Simulation summary

[CCSD(T)//PBE0-D3(BJ)] gas-phase reaction [SnH2]2 → 2 SnH2 (remark: not checked against measurements): enthalpy of dissociation at 298 K = 152.4 kJ mol⁻¹
[ωB97X-D3(BJ)] gaseous BCl3(PMe3), name: trichloro(trimethylphosphine)boron: Hirshfeld atomic charge of B = 0.00 e, Hirshfeld charge on each Cl atom = -0.16 e, Hirshfeld charge on the trimethylphosphine ligand = 0.49 e
[RPBE on rescaled r²SCAN geometries] NbAs (niobium arsenide) [I4_1md, tetragonal], freestanding 1.18 nm (001) film, thickness: 8 atomic layers, termination: asymmetric (Nb on top), top-side adsorbate: ordered Cl at 8.3 atoms/nm², temperature: 300 K, transport axis: in-plane <100> with the higher conductance (remark: not checked against measurements): Sharvin conductance per unit width = 7.41 G₀/nm, ballistic conductance normalised to cross-sectional area = 0.484 ×10¹⁵ S/m², ballistic conductance per unit area normalised by its bulk value = 9.04, conductivity normalised by its bulk value at the same constant τ = 7.36, ballistic conductance relative to the clean film along the same crystal direction = 1.56
[r²SCAN+rVV10] a-SiC:H with 42 at.% H (modeled as Si40C44H60), one Ar atom, lowest-energy site in one cell, centered 2.26 Å from the nearest atom of the pristine glass, shortest contact Ar–H 2.44 Å (remark: not checked against measurements; the glass is a bond-switching model): incorporation energy E_inc (free-gas reference, negative means bound) = 0.02 eV, zero-point correction to the dissolution energy = 0.02 eV
[RPBE] Al8Mo3 intermetallic [C2/m, monoclinic], aluminum-on-molybdenum-site plus molybdenum monovacancy pair, β = 101° (remark: not checked against measurements; uses lower magnetic states in which it wasn't relaxed): pairing energy (Mo vacancy and Al on Mo's site, energy cost of separating the pair) = 0.27 eV
[ωB97M-V//r²SCAN+rVV10] SiCl4 on clean Si0.5Ge0.5(100), p(2×2) reconstruction with asymmetric (buckled) dimers, coverage 0.82 per nm², reacted: split into SiCl3 (on Ge) and Cl (on Si), 1 Si-Cl bond opened (remark: the same calculation in r2SCAN+rVV10 missed its lab check; one random arrangement of the alloy; other products may be lower): reactive adsorption energy from the gas (negative if exothermic) = -2.44 eV
[B2GP-PLYP-D3(BJ)//ωB97X-D3(BJ)] dissociation of FSO3H into SO2(OH) and F in the gas phase, parent molecule: fluorosulfonic acid (remark: not checked against measurements): D_0 = 4.42 eV
[HSE06 on r²SCAN+rVV10 geometries] single-layer NbOBr2 with the NbOI2-type structure, with -4% biaxial strain applied, after relaxing an initially polar structure (remark: not checked against measurements; it has no polar well): theoretical electronic band gap = 1.87 eV
[rev-vdW-DF2] C2H5(ads) → C2H4(ads) + H(ads) on the Mo(111) surface: C–H distance in the transition state, breaking bond = 1.57 Å, ν_imag of the transition state (magnitude, slab frozen) = 893 cm^-1, q_ads(TS), net Bader charge = -0.62 e, ΔE_ZPE‡ for the forward reaction = -0.11 eV
[ωB97M-V//ωB97X-D3(BJ)] gas-phase reaction of MoCl4 with (CH3)2NNH2 to form Mo(CH3N(CH3)NH)Cl3 by proton transfer and HCl elimination (remark: this method missed its lab check on activation energies; the saddle lies below the separated products): ΔH‡(298 K) relative to separated reactants on the triplet surface = -34.0 kJ mol⁻¹
[detailed balance with unit sticking on optB88-vdW//rev-vdW-DF2] W(110) with adsorbed C2H4 (remark: the same calculation in rev-vdW-DF2 missed its lab check on binding energies): log10 k_des(200 °C) in s⁻¹ = -1.3, log10 k_des(300 °C) in s⁻¹ = 1.9, log10 k_des(400 °C) in s⁻¹ = 4.1
[B2GP-PLYP-D3(BJ)//ωB97X-D3(BJ)] gas-phase DI process e⁻ + W(CF3)Cl5 → 2e⁻ + WCl5⁺ + CF3 (remark: not checked against measurements): 0 K thermochemical limit for the reaction = 9.44 eV
[transition-state theory on r²SCAN+rVV10] amorphous Si2N2O surface terminated with 1.7 NH2, 3.4 OH and 3.4 NH groups per nm², RuO4 adsorbed, supercell area 1.18 nm², p_gas = 10 Pa (remark: not checked against measurements; an electron probably moves on adsorption; one patch of a glass that a learned potential made; the slab has a lower form): log10 of the equilibrium fractional coverage by the intact molecule at 250 °C, ignoring reactions = -6.6
[rev-vdW-DF2] an adatom of Si on free-standing monolayer 2H-MoTe2 (remark: the same atoms are lower as another defect; not checked against measurements): binding energy of the free neutral atom to the sheet (positive if bound) = 1.37 eV
[rev-vdW-DF2] CCHCHCHCHC(a) → 2 CHCHC(a) over Ru(10-15) (remark: this method missed its lab check): energy barrier for the surface reaction from the adsorbed initial state = 0.71 eV
[transition-state theory on HSE06-D3(BJ)//r²SCAN+rVV10] OH-terminated amorphous SiO2 (4.1 OH nm⁻²), reaction O-H* + HfCp(NMe2)3 → O-Hf(C5H5)(NMe2)2* + HNMe2 (HfCp(NMe2)3 = (cyclopentadienyl)tris(dimethylamido)hafnium) at a full inhibitor layer of (dimethylamino)trimethylsilane (bound by SiMe3(NMe2) + H* → SiC3H9* + C2H7N; 2.8 per nm²), supercell area 1.45 nm², p_gas = 10 Pa (remark: not checked against measurements; a spectator ligand has slipped on or left its metal; from a constrained structure, not a true saddle; one patch of a glass that a learned potential made; the slab has a lower form; with estimated vibrations): log10(r_net / s⁻¹) per site at 150 °C, competing reactions neglected = -26.8, log10(r_net / s⁻¹) per site at 250 °C, competing reactions neglected = -22.6, log10(r_net / s⁻¹) per site at 350 °C, competing reactions neglected = -19.8